{"compound": "isolated system of one neutral rubidium atom and one neutral lutetium atom", "system": "CM-frame energies, classical scattering off the repulsive wall of the lowest electronic state found", "method": "scalar-relativistic LDA", "remark": "not checked against measurements", "momentum-transfer cross section (at 100 eV) [Å²]": 5.06, "momentum-transfer cross section (at 300 eV) [Å²]": 3.17, "momentum-transfer cross section (at 1000 eV) [Å²]": 1.77, "momentum-transfer cross section (at 3000 eV) [Å²]": 0.987}
{"compound": "short-circuited metal-ferroelectric-metal capacitor with (001)-oriented Pca21 Hf0.5Zr0.5O2 and IrAl(110) electrodes", "system": "8 cation planes thick, ordered alloy, CsCl-type IrAl strained to fit the film, abrupt single-domain model, polarization counted from cubic fluorite, polarized from bottom to top, with one O vacancy in the outermost layer at the top interface, one per 79 Å², neutral cell, planes counted from the interface that the polarization points away from", "method": "r²SCAN+rVV10", "remark": "not checked against measurements", "defect-induced band shift relative to the Fermi level in cation plane 1 [eV]": -0.03, "defect-induced band shift relative to the Fermi level in cation plane 2 [eV]": -0.05, "defect-induced band shift relative to the Fermi level in cation plane 3 [eV]": -0.07, "defect-induced band shift relative to the Fermi level in cation plane 4 [eV]": -0.10, "defect-induced band shift relative to the Fermi level in cation plane 5 [eV]": -0.12, "defect-induced band shift relative to the Fermi level in cation plane 6 [eV]": -0.16}
{"compound": "gaseous zinc dichloride (ZnCl2)", "system": "Cl atom (bonded to Zn; one of 2 alike), in the isolated-molecule limit", "method": "RPBE ΔSCF on r²SCAN+rVV10 geometries", "remark": "its lab check passed, but lacked some of these elements", "core-level Cl 2p3/2 binding energy (from the vacuum level, calibrated to one measured line) [eV]": 206.02, "core-level Cl 2p3/2 binding-energy shift (relative to Cl bonded to H in gaseous HCl) [eV]": -1.37}
{"compound": "clean Ru(0001) surface versus an a-SiO2 surface with 4.1 OH groups per nm²", "system": "initial uptake of bis(ethylcyclopentadienyl)ruthenium after the inhibitor benzotriazole (100 Pa; a layer with a one-molecule gap in each cell wherever it stays), partial pressure of the precursor: 10 Pa", "method": "transition-state theory on r²SCAN+rVV10 (no better than guessing on published processes)", "remark": "this method missed its lab check on sticking probabilities; first steps on ideal surfaces, not a film's selectivity; one patch of a glass that a learned potential made; the slab has a lower form; this approach missed its lab check on selectivity; uptake on Ru(0001) may be too high; uptake on SiO2 may be too low", "log10 of the uptake rate on Ru(0001) over that on SiO2 (250 °C)": 17.5, "log10 of the uptake rate on Ru(0001) over that on SiO2 (350 °C)": 15.1}
{"compound": "RuTi", "space_group": "Pm-3m", "system": "H bound to the Ti vacancy, H coordinated by 2 Ru and 2 Ti", "method": "r2SCAN", "remark": "it has a very soft mode at the vacancy, so its vibrations are rough", "vibrational energy ħω of H in the fixed host (lowest of three modes) [meV]": 35, "vibrational energy ħω of H in the fixed host (middle of three modes) [meV]": 128, "vibrational energy ħω of H in the fixed host (highest of three modes) [meV]": 155}
{"compound": "amorphous-phase ZrO2", "system": "one Kr atom, at the transition state in the bottleneck of one simulation cell, within a ring of 5 Zr and 5 O, centered 1.68 Å from the nearest atom of the unperturbed glass, shortest contact Kr···O 2.55 Å", "method": "r²SCAN+rVV10", "remark": "a learned potential made the glass; bonds of the glass change; a lower path may be missing", "Bader charge of Kr [e]": 0.01, "largest displacement of an atom of the glass [Å]": 1.67, "strain energy of the glass [eV]": 4.58, "strain energy that stays once the gas is removed [eV]": 2.68}
{"compound": "beryllium", "space_group": "P63/mmc", "system": "mode I cleavage on (0001), split where the atomic layer spacing is 1.78 Å", "method": "r2SCAN", "rigid separation energy (at a rigid opening of 1.05 Å) [J/m²]": 2.870, "rigid separation energy (at a rigid opening of 1.4 Å) [J/m²]": 3.248, "rigid separation energy (at a rigid opening of 1.9 Å) [J/m²]": 3.464, "rigid separation energy (at a rigid opening of 2.6 Å) [J/m²]": 3.585, "rigid separation energy (at a rigid opening of 3.6 Å) [J/m²]": 3.655, "rigid separation energy (rigidly separated, far apart) [J/m²]": 3.679}
{"compound": "isolated system of one neutral aluminum atom and one neutral iron atom", "system": "most stable electronic state found", "method": "scalar-relativistic r²SCAN", "highest occupied orbital energy (0.45 Å apart) [eV]": -4.98, "highest occupied orbital energy (0.5 Å apart) [eV]": -4.48, "highest occupied orbital energy (0.6 Å apart) [eV]": -3.90, "highest occupied orbital energy (0.7 Å apart) [eV]": -3.54, "highest occupied orbital energy (0.8 Å apart) [eV]": -3.71, "highest occupied orbital energy (0.9 Å apart) [eV]": -3.59}
{"compound": "Ru/a-Al2O3/Ru junction with (0001)-oriented electrodes", "system": "O atom (bonded to 1 Al at 1.72 Å and 1 Ru at 1.95 Å with an angle of 116°; 1.9 Å into the amorphous Al2O3 from the electrode's outer plane) in a stack", "method": "LAK ΔSCF on r²SCAN geometries", "remark": "atoms' shifts narrowly missed their lab check; one small model of the interface; the stack has a lower, rebuilt form; the oxide's binding energies are probably too high", "core-level O 1s binding energy (from the Fermi level, calibrated to one measured line) [eV]": 529.12}
{"compound": "gaseous BrF5", "system": "name: bromine pentafluoride", "method": "binary-encounter-Bethe (BEB) theory on Hartree-Fock orbitals with an ωB97M-V threshold", "remark": "not checked against measurements", "total electron-impact ionization cross section at 15 eV [Å²]": 0.0581, "total electron-impact ionization cross section at 20 eV [Å²]": 0.434, "total electron-impact ionization cross section at 30 eV [Å²]": 2.53, "total electron-impact ionization cross section at 50 eV [Å²]": 5.28, "total electron-impact ionization cross section at 70 eV [Å²]": 6.61, "total electron-impact ionization cross section at 100 eV [Å²]": 7.34}
{"compound": "interstitial N at the metastable form of the coincidence interface of RuAl(110) with O-terminated α-quartz SiO2(0001)", "system": "1 solute per 1.26 nm², 10:6 surface unit cell match, twist angle 0°, SiO2 strain 1.1% and -1%", "method": "r2SCAN", "remark": "not checked against measurements; an idealized interface, with no sites tried inside the SiO2; the partner has distorted; the clean interface may be only metastable; may not be fully relaxed; the host has moments that may be an artifact; the interface was relaxed in a higher electronic state", "segregation energy from an interstitial site in bulk RuAl (negative if bound) (most stable site) [eV]": -1.79}
{"compound": "clean tungsten (110) surface", "system": "reaction Hf(NMe2)4 → C8H23HfN4* + H* (by C-H scission; Hf(NMe2)4 = tetrakis(dimethylamido)hafnium) at a full inhibitor layer of bis(dimethylamino)dimethylsilane (bound by SiMe2(NMe2)2 → SiC4H12N* + C2H6N*; 1.3 per nm²), less one molecule per cell,, A = 1.48 nm², P = 10 Pa", "method": "transition-state theory on r²SCAN+rVV10", "remark": "not checked against measurements; with estimated vibrations", "Arrhenius activation energy of the reaction from the adsorbed state (250 °C) [eV]": 0.38, "log10 of the prefactor of the reaction from the adsorbed state in s⁻¹ (250 °C)": 13.1, "log10 of the rate constant of the reaction from the adsorbed state in s⁻¹ (250 °C)": 9.5, "log10 of the reverse rate constant in s⁻¹ (250 °C)": 4.2, "log10 of the reaction probability per collision (250 °C)": 0.0}
{"compound": "the reaction SiH3Cl* → SiH2Cl* + H* on Si-terminated PtSi(011) (axes b < a < c)", "method": "harmonic transition-state theory on RPBE//rev-vdW-DF2", "log10 of the backward rate constant in s⁻¹ (300 °C, per site at unit coverages)": -2.1, "log10 of the reaction probability per collision from the gas (300 °C)": -8.1}
{"compound": "Ca5Pd2", "space_group": "C2/c", "system": "relaxed using the r2SCAN functional, b the shortest axis and a the longest", "method": "r²SCAN + Boltzmann transport with a constant relaxation time", "remark": "this method missed its lab check on Hall coefficients for a constant mean free path", "ordinary weak-field Hall coefficient at 295 K (negative if electron-like) (averaged over directions) [×10⁻¹⁰ m³/C]": -3.69}
{"compound": "amorphous oxide with a metal composition of In:Ga:Zn = 1:3:2", "system": "Ga atom (neighbours O at 1.82, 1.87 and 1.90 Å; H at 1.73 Å; nearest metal Ga at 2.59 Å; 1.63 Å from the defect) at an O vacancy holding one H (charge 0; as H on metal; the missing O was bonded to 2 Ga and 1 Zn; nearest metals Ga at 1.6 Å, Ga at 1.9 Å, Zn at 2.2 Å, Ga at 3.2 Å and Ga at 3.3 Å)", "method": "HSE06 on r²SCAN geometries", "remark": "a learned potential made the glass; this form is never the stable one in HSE06", "net s spin on the atom (in its PAW sphere) [electrons]": 0.010, "net p spin on the atom (in its PAW sphere) [electrons]": 0.032, "net d spin on the atom (in its PAW sphere) [electrons]": 0.024}
{"compound": "C15 CsBi2", "system": "crystal structure from r2SCAN", "method": "r²SCAN + Boltzmann transport with a constant mean free path", "remark": "not checked against measurements; without dispersion, so weakly bound layers or chains may lie too far apart", "transverse orbital magnetoresistance Δρ/ρ (averaged over three axes, with field times mean free path at 100 T nm) [%]": 3.6, "transverse orbital magnetoresistance Δρ/ρ (averaged over three axes, with field times mean free path at 1000 T nm) [%]": 76, "longitudinal orbital magnetoresistance Δρ/ρ (averaged over three axes, with field times mean free path at 100 T nm) [%]": 2.5, "longitudinal orbital magnetoresistance Δρ/ρ (averaged over three axes, with field times mean free path at 1000 T nm) [%]": 48}
{"compound": "gallium(III) nitride", "system": "substitutional tin impurity at the gallium site next to a missing nitrogen atom, spin magnetic moments of 0 and 1 μB in charge states +2 and +1, respectively", "method": "HSE06", "remark": "such values missed their lab check", "relaxation energy (charge +2, from the geometry of charge +1) [eV]": 0.76, "Huang Rhys factor (charge +2, from the geometry of charge +1)": 29, "effective phonon energy (charge +2, along the +2/+1 configuration coordinate) [meV]": 23, "effective phonon energy (charge +1, along the +2/+1 configuration coordinate) [meV]": 23, "emission width at 0 K (hole capture at charge +1) [eV]": 0.39}
{"compound": "Langmuir–Hinshelwood step cyclo[C(O)CCHCH2CCHCHCH2](a) + O(a) → cyclo[C(O)CCHCHCCHCHCH2](a) + OH(a) over Rh(211)", "method": "optB88-vdW//rev-vdW-DF2", "remark": "not checked against measurements", "reaction energy (each species adsorbed separately) [eV]": -0.32}
{"compound": "low-density a-InGaZnO4 (ρ = 4.75 g/cm³)", "system": "Zn atom (neighbours O at 1.86, 1.88 and 1.91 Å; nearest metal Ga at 3.06 Å; 4.62 Å from the defect) at an O vacancy (charge +1; the missing O was bonded to 1 Ga and 2 Zn; nearest metals Ga at 1.8 Å, Zn at 2.6 Å, Zn at 2.8 Å, In at 3.0 Å and Ga at 3.7 Å)", "method": "LAK on r²SCAN geometries", "remark": "a learned potential made the glass; this form is never the stable one in HSE06", "net s spin on the atom (in its PAW sphere) [electrons]": 0.004, "net p spin on the atom (in its PAW sphere) [electrons]": 0.003, "net d spin on the atom (in its PAW sphere) [electrons]": 0.001}
{"compound": "gas-phase electron-impact dissociative ionization e + MgI(NH2) → MgI⁺ + NH2 + 2e", "method": "ωB97M-V//ωB97X-D3(BJ)", "remark": "not checked against measurements", "thermochemical threshold energy at 0 K [eV]": 10.94}
{"compound": "monoclinic hafnia", "system": "substitutional nitrogen impurity at the oxygen site next to a hydrogen interstitial defect, charge +1, spin 1/2, on the O site with 3 Hf at a mean 2.08 Å, about C1 symmetry, nucleus: O with 3 Hf at 2.05 to 2.14 Å, 2.7 Å from the atom with the most spin", "method": "PBEsol on HSE06 geometries", "remark": "this charge is never the stable one", "isotropic ¹⁷O hyperfine coupling a [MHz]": -4.65, "axial ¹⁷O hyperfine coupling b (A∥ = a + 2b) [MHz]": -6.99, "quadrupole coupling eQVzz/h of ¹⁷O [MHz]": 1.35, "net spin on the atom (in its Voronoi cell) [electrons]": 0.043}
{"compound": "amorphous In-Ga-Zn oxide (In:Ga:Zn = 2:1:1)", "system": "H atom (neighbours Zn at 1.61 Å (which has 3 O), Zn at 1.73 Å (3 O); nearest O at 2.55 and 2.75 Å) at interstitial H (charge -1; as H on metal; nearest metals Zn at 1.6 Å, Zn at 1.7 Å, In at 2.6 Å, Ga at 2.9 Å and Zn at 3.2 Å)", "method": "LAK on r²SCAN geometries", "remark": "such values missed their lab check, which had only other elements; a learned potential made the glass; usually not the lowest form at this charge; includes a lasting rearrangement of the glass", "quadrupole coupling C_Q of ²H [MHz]": 0.060, "field-gradient asymmetry η": 0.64}
{"compound": "Si", "space_group": "Fd-3m", "system": "ordered alloy with Te on 1 of 16 Si sites, neutral Si15Te cell of symmetry F-43m, in shear on (111) along [11-2], other stresses relaxed", "method": "r2SCAN", "distance between the Si-Si neighbours that the load stretches most (at 35% shear strain) [Å]": 2.415, "distance between the Si-Si neighbours that the load stretches most (at 38.5% shear strain) [Å]": 2.427, "distance between the Si-Si neighbours that the load stretches most (at 42% shear strain) [Å]": 2.441, "distance between the Si-Si neighbours that the load stretches most (at 45.5% shear strain) [Å]": 2.454}
{"compound": "clean GaAs(111)B-2×2", "system": "neutral Al atom on Ga's site, 1.66 nm² cell", "method": "r²SCAN+rVV10", "remark": "this method missed its lab check", "segregation energy from the sixth atomic layer to the second atomic layer (negative if favourable) [eV]": 0.00, "segregation energy from the sixth atomic layer to the fourth atomic layer (negative if favourable) [eV]": -0.01}
{"compound": "the gas-phase reaction Zr(CH3O)(MeCp)2(CH3) → Zr(cyclo[C(CH2)CHCHCHCH])(MeCp)(CH3) + CH3OH", "method": "transition-state theory on PBE0-D3(BJ) with Lindemann falloff", "remark": "the same calculation in ωB97M-V missed its lab check on main-group rates; the saddle lies below the separated products", "log10 of the rate constant in s⁻¹ (300 °C, in 100 Pa of N2)": -4.2}
{"compound": "an extra Ti atom in amorphous Ta2N", "system": "relaxed from the largest voids, mean over sites", "method": "r2SCAN", "remark": "a learned potential made the glass", "Bader charge of Ti (at the easiest hop's saddle) [e]": 1.30, "Bader volume of Ti (at the easiest hop's saddle) [Å³]": 10.2, "magnetic moment of Ti (at the easiest hop's saddle) [μB]": 0.0, "distance from Ti to its nearest atom (at the easiest hop's saddle) [Å]": 1.95}
{"compound": "gas-phase dissociative ionization e⁻ + SiMe2(OSiMe3)2 → (CH3)3SiOSi(CH3)OSi(CH3)3 + CH3⁺ + 2 e⁻", "system": "parent molecule: octamethyltrisiloxane", "method": "PBE0-D3(BJ)//ωB97X-D3(BJ)", "remark": "not checked against measurements", "thermochemical threshold energy at 0 K [eV]": 13.91}
{"compound": "amorphous-phase SiO2", "system": "one H2O molecule, one amorphous cell, at its Si8O8 ring bottleneck, nearest atom 2.16 Å from the center in the gas-free matrix, minimum penetrant–matrix distance H–O 2.00 Å", "method": "transition-state theory on r²SCAN+rVV10", "remark": "this method missed its lab check on average over such films; a learned potential made the glass; may hold only below about 10^5 Pa; uncertain by an order of magnitude or more; a real film may be far more permeable", "log10 of the permeability in mol/(m s Pa) (that cell's, dilute gas, 25 °C)": -18.6}
{"compound": "gaseous WOCl4(PMe3)", "system": "name: tetrachlorooxo(trimethylphosphine)tungsten", "method": "r²SCAN-D4//ωB97X-D3(BJ)", "remark": "not checked against measurements", "vertical ionization energy [eV]": 9.22, "adiabatic ionization energy (the cation is in loosely held pieces) [eV]": 8.12, "vertical electron affinity [eV]": 2.59, "adiabatic electron affinity [eV]": 3.03, "anion vertical detachment energy [eV]": 3.25}
{"compound": "SiH2Cl on Ru(0001)", "method": "r²SCAN+rVV10//rev-vdW-DF2", "remark": "the same calculation in rev-vdW-DF2 missed its lab check; some starts fell apart, so it may be short-lived", "formation energy (against SiH4(g), HCl(g) and H2(g)) [eV]": -3.72}
{"compound": "CH3CH(CH3)NH(ads) → CH3CH(CH3)N(ads) + H(ads) on Si-terminated CoSi2(111)", "method": "harmonic transition-state theory on rev-vdW-DF2", "remark": "this method missed its lab check on barriers", "log10 of the forward rate constant in s⁻¹ (200 °C)": -0.6, "log10 of the forward rate constant in s⁻¹ (300 °C)": 1.9, "log10 of the forward rate constant in s⁻¹ (400 °C)": 3.6, "log10 of the backward rate constant in s⁻¹ (300 °C, per site at unit coverages)": 6.8}
{"compound": "the reaction CHCHC* → CCHC* + H* on Si/Ti-terminated C54-TiSi2(131) (axes a < b < c)", "method": "rev-vdW-DF2", "remark": "not checked against measurements", "reaction energy (each species adsorbed separately) [eV]": 0.26}